crystal	space group	case	method	remark	result
ceria (CeO2)	Fm-3m	vacancy of O, net spin 0 μB at charge +2 and 1 μB at charge +1	DD-r2SCAN	from an extrapolated curve; such barriers missed their lab check, and real ones can be far lower	classical capture barrier from the configuration-coordinate curves (electron capture at charge +2) 0.01 eV; Marcus capture barrier (electron capture at charge +2) 0.00 eV; Marcus capture barrier (hole capture at charge +1) 2.42 eV
anion-substituted WZ Zn0.67Mg0.33O ([S] = 8.33% of anions)	-	fully relaxed, single Zn32Mg16O44S4 SQS	DFT (r2SCAN)	not checked against measurements	static permittivity perpendicular to c (at fixed strain) 7.64; static permittivity along c (at fixed strain) 8.71
CoSi2(111) (bare, Si-Co-Si termination)	-	C atom (bonded to 3 H and N; one of 6 alike) of intact adsorbed ZrCp(NMe2)3, areal coverage of 0.91 per square nanometer	r2SCAN+rVV10	partly dissociated, with a bond stretched by over 18%	shortest bond length C-H 1.09 Å; longest bond length C-H 1.10 Å
acac-release step SiH3OC(CH3)(CHC(CH3)(O))* ⟶ acac* + SiH3* at the Ru(10-11) surface	-	acac: acetylacetonate	rev-vdW-DF2	not checked against measurements; a lower, chelated state may have been missed	reaction energy (each species adsorbed separately) -3.63 eV
Al8SbAs7	F-43m	interstitial W, an ordered alloy, with the pure elements as reservoirs	rev-vdW-DF2 with HSE06 band edges	a lower state may be missing; not checked against measurements	formation energy with Fermi level in mid gap 4.00 eV; most stable charge with Fermi level in mid gap 1 e
elementary step SiBrI* → SiI* + Br* on the Si-terminated ZrSi2(021) surface, axes c < a < b	-	-	rev-vdW-DF2	this method missed its lab check	activation barrier from the adsorbed reactant 0.10 eV
zircon-type hafnium(IV) silicate	-	N–F complex (NO–FO), charge +1, spin 1/2, about Cs symmetry, nucleus: F with 1 Si at 1.66 Å and 2 Hf at 2.31 to 2.61 Å, part of the defect, 2.58 Å from the atom with the most spin	r2SCAN on HSE06 geometries	in a test radical the isotropic part was over 25% off the all-electron value	isotropic ¹⁹F hyperfine coupling a -18.2 MHz; axial ¹⁹F hyperfine coupling b (A∥ = a + 2b) 1.84 MHz
gas-phase ion-pair formation e⁻ + Ge(NMe2)3 → Ge(NMe2)2⁻ + NMe2⁺ (rearranged) + e⁻	-	-	PBE0-D3(BJ)//ωB97X-D3(BJ)	not checked against measurements	thermochemical threshold energy at 0 K 6.83 eV
IrCl adsorbed on Al/Ir-terminated IrAl(110) precovered with 6.8 Al(CH3) per nm²	-	1.02 nm² cell	rev-vdW-DF2	-	shortest bond from adsorbate Ir to surface Al 2.44 Å; shortest bond from adsorbate Ir to surface Ir 2.92 Å; Ir-Cl bond length within the adsorbate 2.37 Å
bare (100) surface of MgO	-	band of the Si-C stretch of CH3 bonded to Mg and Si (mixed with the symmetric Si-C stretch of CH3 bonded to Si; one mode per cell) at the reacting site after the step SiMe3(NMe2) → SiMe3* + NMe2*, cell area 1.4 nm²	rev-vdW-DF2	the product may have lower forms	mean length of the stretching bonds 1.922 Å
the gas-phase silylation VCl4 + Si2Cl6 → V(SiCl3)Cl3 + SiCl4	-	-	PW6B95-D3(BJ)//ωB97X-D3(BJ)	not checked against measurements	reaction enthalpy at 298 K 13.8 kJ/mol
hydroxylated α-Al2O3(0001) slab bearing 15.3 bridging OH per square nanometer of surface	-	band of the symmetric C-H stretch of CH3 bonded to C (one mode per cell) at the reacting site after the step O-SiMe3* + ZnEt2 → O-ZnEt* + SiMe3Et (earlier: SiMe3(NMe2) binds at O-H and loses NMe2 as HNMe2), cell area 1.4 nm²	rev-vdW-DF2	such values missed their lab check in r2SCAN+rVV10; the product may have lower forms	harmonic wavenumber 2900 cm-1